Calculated properties

| Crystal | Space group | Case | Theory | Energy gap from paramagnetic DMFT [eV] | Mass renormalisation factor within DMFT | Sommerfeld constant per formula unit calculated within DMFT [mJ/(mol K²)] | Maximum single-axis long-lived local moment of the paramagnetic phase from DMFT [Bohr magnetons] | Maximum DMFT instantaneous local moment √⟨m_z²⟩ [Bohr magnetons] |
|---|---|---|---|---|---|---|---|---|
| NbC₆ | R3̄m | u: 4.0, j: 0.0, double counting: fixed, bands: pbesol, kelvin: 600 | PBEsol+DMFT at 600 K with U = 4 eV, J = 0 eV and a fixed double counting, paramagnetic | 0.0 | 1.40 | 11.7 | 0.40 | 1.55 |
| NbMnSi | P6̄2m | double counting: fixed, bands: pbesol, kelvin: 600 | PBEsol+DMFT at 600 K with a fixed double counting, paramagnetic | 0.0 | 2.28 | 19.2 | 1.07 | 2.21 |